yttrium manganese nickel phosphide (Y2MnNi4P3) (P-4m2, No. 115); DFT-LDA; average DOS within approximately ±0.2 eV of the Fermi level 0.617 states/eV per atom; spin polarization ratio near the Fermi energy 4.48 %; highest spin moment of any atom 2.708 Bohr magnetons
Ti-Fe-Ga compound Ti3Fe4Ga (P4/mmm, No. 123), +4.5% equibiaxial strain in (001), other strain components zero; TM (remark: doubtful); average DOS within approximately ±0.2 eV of the Fermi level 0.684 states/eV per atom
ZrRu3Ge2Si2 (Pm); HSE; average DOS within approximately ±0.2 eV of the Fermi level 0.350 states/eV per atom
Ru-Pt-Cu-Al compound RuPtCu2Al2 (Fmm2, No. 42); HSEsol+SOC; average DOS within approximately ±0.2 eV of the Fermi level 0.327 states/eV per atom
titanium cobalt silicide (TiCo2Si6) (P-3m1, No. 164), -3% equibiaxial strain in (11-20), other strain components zero; TM; average DOS within approximately ±0.2 eV of the Fermi level 0.342 states/eV per atom
vanadium boride (VB) (Pnma, No. 62), lattice parameters set to MnB values; vdW-DF-cx; average DOS within approximately ±0.2 eV of the Fermi level 0.223 states/eV per atom
TaCuAl (Imma); DFT-LDA; average DOS within approximately ±0.2 eV of the Fermi level 0.534 states/eV per atom
B19 TiPd (Pmma), -2.4% uniaxial strain along [100]; GGA-PBEsol; average DOS within approximately ±0.2 eV of the Fermi level 1.185 states/eV per atom; mean Fermi speed 2.856 10⁵ m/s; strain energy per atom 4.670 meV per atom; uniaxial stress (tension positive) -4.402 GPa
La4SnAsTe2 (P2/m, No. 10); r2SCAN+SOC; average DOS within approximately ±0.2 eV of the Fermi level 0.337 states/eV per atom
La2Mo2C3 (C2/m); optPBE-vdW; average DOS within approximately ±0.2 eV of the Fermi level 0.433 states/eV per atom
Nb-Ni compound NbNi4 (R-3m, No. 166); r²SCAN; average DOS within approximately ±0.2 eV of the Fermi level 1.164 states/eV per atom; spin polarization ratio near the Fermi energy -58.95 %; highest spin moment of any atom 0.826 Bohr magnetons
W-Sn compound W3Sn (Pm-3n, No. 223); r²SCAN; average DOS within approximately ±0.2 eV of the Fermi level 0.511 states/eV per atom; Voigt–Reuss–Hill shear modulus 119.9 GPa; Young's modulus E in the Hill approximation 311.9 GPa; elastic constant C11 487.4 GPa; elastic constant C12 148.1 GPa; elastic constant C44 94.75 GPa
cadmium tin sulfide (CdSnS) (P3m1, No. 156), +1.2% isotropic strain within the (0001) plane; LAK; average DOS within approximately ±0.2 eV of the Fermi level 0.308 states/eV per atom; mean Fermi speed 6.795 10⁵ m/s
Lu-Ni-Al compound LuNiAl2 (Cmcm, No. 63); r²SCAN; average DOS within approximately ±0.2 eV of the Fermi level 0.385 states/eV per atom
epsilon-Ag3Sn, applied [010]–[001] shear of +4.5%; OFR2; average DOS within approximately ±0.2 eV of the Fermi level 0.281 states/eV per atom
Pt-Au compound Pt5Au (Cmmm, No. 65), lattice parameters set to Pt5Ni values; LAK; average DOS within approximately ±0.2 eV of the Fermi level 1.173 states/eV per atom
lutetium bismuth oxide (Lu2BiO2) (I4/mmm, No. 139), at a pressure of 2.5 GPa; GGA-PBEsol; average DOS within approximately ±0.2 eV of the Fermi level 0.106 states/eV per atom
titanium rhodium zinc germanide (TiRh4Zn2Ge) (P4/mmm, No. 123), +1% isotropic strain within the (001) plane; MGGAC; average DOS within approximately ±0.2 eV of the Fermi level 0.320 states/eV per atom
strontium platinum lithium arsenide (Sr2Pt3LiAs4) (P-4m2, No. 115), lattice parameters set to Sr2Pt3LiSb4 values; HSE (remark: doubtful); average DOS within approximately ±0.2 eV of the Fermi level 0.266 states/eV per atom
Mg-La-Ni-Ga compound MgLaNi2Ga2 (P-3m1, No. 164); vdW-DF-cx; average DOS within approximately ±0.2 eV of the Fermi level 0.621 states/eV per atom
uranium iron arsenide (UFeAs2) (P4/nmm, No. 129), +2% uniaxial strain parallel to [100]; DFT-LDA; average DOS within approximately ±0.2 eV of the Fermi level 1.562 states/eV per atom; highest spin moment of any atom 0.000 Bohr magnetons
gold vanadium selenide (AuVSe2) (R-3m, No. 166), at a pressure of 15 GPa; SG4; average DOS within approximately ±0.2 eV of the Fermi level 0.405 states/eV per atom; mean Fermi speed 3.807 10⁵ m/s
Cs2Cd2PBi (P4mm), on the lattice of Cs2Cd2AsBi; TM; average DOS within approximately ±0.2 eV of the Fermi level 0.078 states/eV per atom
calcium platinum arsenide (CaPt2As) (I-42d, No. 122), lattice parameters set to BaPt2As values; DFT-LDA; average DOS within approximately ±0.2 eV of the Fermi level 0.404 states/eV per atom